We ran rev-vdW-DF2 on Te substituting for S (site 4 of 6) in Sn2S3Se [P3m1] (1 in 18) and found that its substitution energy E_sub is 0.8 eV. When a neutral Si vacancy in Ti2VSi2Ge [Cmmm] (36-atom cell, from the pure elements) is calculated with HSE06 (remark: doubtful: it includes the strain energy of another functional's geometry), the defect formation enthalpy ΔH_f is 2.1 eV. When CrPd₁₄V [P4/mmm, tetragonal] is calculated with r2SCAN, the N(E) within ~0.4 eV of E_F is 1.186 states/eV per atom, the spin polarisation near the Fermi level is 29.12 % and the maximum spin magnetic moment on a single atom is 3.341 μ_B. We ran LDA on the (010) surface of Pb3S2Se [P21/m] (8.4 Å film) and found that its valence band maximum below the vacuum level is 4.8 eV.